Simulation summary

* ordered Hf0.5Zr0.5O2 [Cmmm], calcium on the hafnium site: DD-RSH-CAM distance between Ca and its nearest neighbor O in the +1 charge state 2.11 Å, Ca displacement from the ideal lattice site, charge state +1 0.37 Å, distance between Ca and its nearest neighbor O in the -1 charge state 2.23 Å, Ca displacement from the ideal lattice site, charge state -1 0.10 Å, distance between Ca and its nearest neighbor O in the -2 charge state 2.23 Å, Ca displacement from the ideal lattice site, charge state -2 0.00 Å